We ran r2SCAN meta-GGA on RbMoS2 in R-3m, #166 and found that its magnetization M is 0.00 μB/atom.

When Tm2OsIr3B4 in C2, #5 is calculated with GGA-PBE (remark: 4f moments left out), the magnetization M is 0.00 μB/atom.

We ran r²SCAN+rVV10 on Cs3PtI in P-6m2, #187 and found that its magnetization M is 0.00 μB/atom.

When HfZrReTc3 in R3m is calculated with r2SCAN meta-GGA, the magnetization M is 0.00 μB/atom.

When Ba2Rh4GaSb in P-3m1, #164 is calculated with r²SCAN+rVV10, the magnetization M is 0.00 μB/atom.

We ran PBE0 on RbKMgF4 in P-6, #174 and found that its magnetization M is 0.00 μB/atom.

We ran r2SCAN meta-GGA on HfH3 in Pm-3n, #223 and found that its magnetization M is 0.00 μB/atom.

When Rb2KTaSe4 in C2/c, #15 is calculated with r2SCAN meta-GGA, the magnetization M is 0.00 μB/atom.

When TiCo3B2 in P6/mmm, #191 is calculated with GGA-PBE, the magnetization M is 0.00 μB/atom.

We ran r²SCAN+rVV10 on Cs2RbInO3 in C2/m, #12 and found that its magnetization M is 0.00 μB/atom.

We ran r2SCAN meta-GGA on YMgB6 in Cmmm, #65 and found that its magnetization M is 0.00 μB/atom.

When CsCl-type GdAg in Pm-3m is calculated with r2SCAN meta-GGA, the magnetization M is 0.00 μB/atom.